Computed values

amorphous InGaZnO4 generated with a cooling rate of 3 K/ps, O atom (neighbours Zn at 1.98 Å (which has 4 O), In at 2.03 Å (4 O), In at 2.13 Å (6 O); 2.42 Å from the defect) at an O vacancy (charge +2; the missing O was bonded to 1 In, 1 Ga and 2 Zn; nearest metals Zn at 2.1 Å, Zn at 2.3 Å, In at 2.5 Å, Zn at 3.0 Å and Ga at 3.1 Å) / HSE06 on r²SCAN geometries (remark: such values missed their lab check; a learned potential made the glass; includes a lasting rearrangement of the glass; the sign means little, as η is near 1) / ¹⁷O quadrupole coupling C_Q (eQV_zz/h): -3.77 MHz / η (EFG): 0.91